| formula | space group | functional | formation energy [eV/atom] |
|---|---|---|---|
| Mg3MoN4 | P2/c | r²SCAN | -0.9 |
| layered lithium chromium oxide | - | r2SCAN+U+rVV10 | -2.4 |
| La4O5 | P-3m1 | r2SCAN+rVV10 | -3.5 |
| Ba4CoFeN4 | P63/m | r²SCAN | -0.6 |